Computed values

DFT (r2SCAN) run on amorphous InGaZnO4 (cooled at 3 K/ps), O atom (bonded to 2 In, 1 Ga and 1 Zn; 3.27 Å from the defect) at interstitial H (charge +1; as a hydroxyl; nearest metals Ga at 2.5 Å, Ga at 2.6 Å, In at 2.6 Å, In at 2.7 Å and In at 2.7 Å) (remark: such values missed their lab check; a learned potential made the glass) finished: quadrupole coupling C_Q of ¹⁷O = 2.44 MHz, field-gradient asymmetry η = 0.42